Simulation summary

triclinic In₂TaO₅ (space group P1̄) / PET-MAD, harmonic, on a structure that the potential relaxed and DFT didn't / lowest zone-center optical phonon frequency (MLIP, imaginary shown as negative): 25 cm-1 / ML-potential frequency of the top Gamma-point phonon excluding the LO shift: 794 cm-1 / MLIP-predicted frequency of the softest cell-doubling mode (negative for an unstable mode): 11 cm-1 / imaginary soft-mode frequency from an ML potential (most negative value, 0 if none): 0 cm-1 / phonon ω_max (MLIP): 817 cm-1 / MLIP-predicted mean phonon wavenumber: 338 cm-1